Crystal	Symmetry	Case	Method	Remark	Result	expt.
tetragonal WMoSrBaO$_{8}$	No. 82	-	GGA-PBEsol	-	orientationally averaged effective hole mass (harmonic average) 2.738 m0	-
alpha-cobalt metal	No. 194	+2.4% biaxial strain in the (0001) plane	EAM (force field)	-	lowest optical-branch frequency at the BZ center (negative for an imaginary mode) 172.6 1/cm	-
Heusler MnPd2Ge	Fm-3m	+1.5% biaxial strain in the (001) plane	GGA-PBEsol	-	magnetic moment per atom 1.02 μ_B/atom	unstrained MnPd2Ge (L2_1, Fm-3m): saturation moment per atom = 0.8 μB (additional phase present)
PbCaTi2O6	R3m	-3% biaxial strain in the (0001) plane	GGA-PBE	-	computed E$_{g}$ (direct) 2.486 eV	-
orthorhombic HfPN$_{3}$	No. 38	-	AM05	-	lowest optical-branch frequency at the BZ center (negative for an imaginary mode) 83.22 1/cm	-
hexagonal dilithium peroxide	No. 189	-	GGA-PBEsol	-	static ε$_{r}$ 8.5	-
hexagonal TaTi	No. 187	-	GGA-PBE	-	mean density of states in a window of roughly ±0.2 eV centred on E$_{F}$ 1.436 states/eV per atom; mean magnitude of the group velocity on the Fermi surface 3.296 10⁵ m/s	-
Sc2TlPAs2	P-6m2	-	SevenNet-l3i5 (machine-learned potential)	without LO-TO splitting	top zone-centre optical mode 340 1/cm	-